Simulation summary

* Hf2VS5Te (P3m1): rVV10 ΔH_f -1.2 eV/atom
* BaSrMg₅Cu₅ (Pmmm): PET-OMat-S (machine-learned potential) ΔH_f -0.1 eV/atom